We ran DFT (r2SCAN) on CaPt2Zn in R-3m and found that its interband ε2 (0.5 eV) is 82, its interband ε2 (0.75 eV) is 53, its interband ε2 (1 eV) is 39, its interband ε2 (1.25 eV) is 25, its interband ε2 (1.5 eV) is 19 and its interband ε2 (2 eV) is 17. When Sc5HfP6 in C2/m is calculated with DFT (r2SCAN), the interband ε2 (0.5 eV) is 1.2, the interband ε2 (0.75 eV) is 3.1, the interband ε2 (1 eV) is 6.5, the interband ε2 (1.25 eV) is 9.6, the interband ε2 (1.5 eV) is 9.6 and the interband ε2 (2 eV) is 12. We ran DFT (r2SCAN) on ZnFeLa2N in P4/mmm and found that its interband ε2 (0.5 eV) is 66, its interband ε2 (0.75 eV) is 55, its interband ε2 (1 eV) is 36, its interband ε2 (1.25 eV) is 22, its interband ε2 (1.5 eV) is 23 and its interband ε2 (2 eV) is 13. When Sn2Zn2Ba in I4/mmm is calculated with DFT (r2SCAN), the interband ε2 (3 eV) is 17 and the interband ε2 (5 eV) is 5.6. When In2Au4Ba in I4/mmm is calculated with DFT (r2SCAN), the interband ε2 (3 eV) is 8.7 and the interband ε2 (5 eV) is 4.2. When CaLaAu2 in P21/m is calculated with DFT (r2SCAN), the interband ε2 (0.5 eV) is 73, the interband ε2 (0.75 eV) is 48, the interband ε2 (1 eV) is 28, the interband ε2 (1.25 eV) is 22, the interband ε2 (1.5 eV) is 18 and the interband ε2 (2 eV) is 10. When Y4Rh3Pd in P4/mmm is calculated with DFT (r2SCAN), the interband ε2 (3 eV) is 9.4 and the interband ε2 (5 eV) is 9.0. When In4Rh2LaSr in Amm2 is calculated with DFT (r2SCAN), the interband ε2 (3 eV) is 13 and the interband ε2 (5 eV) is 6.8.